compound	symmetry	case	functional	mean atomic volume [Å^3/atom]
GeSi3O8	No. 5	-1% biaxial strain in the (001) plane	GGA-PBEsol	14.3